DFT results

At the r2SCAN level, Pb5Zr2Ti3O15 (PZT 40/60) (Pmm2, No. 25) shows an effective LO phonon energy ħω_LO of 51 meV.

According to r2SCAN, Pr2O2Te (praseodymium oxytelluride) (I4/mmm, No. 139) has an effective LO phonon energy ħω_LO of 34 meV.

According to r2SCAN, Ba3Rh(CN)3 (P63/m, No. 176) has an effective LO phonon energy ħω_LO of 32 meV.

At the r2SCAN level, GaO (gallium(II) oxide) (Imm2, No. 44) shows an effective LO phonon energy ħω_LO of 66 meV.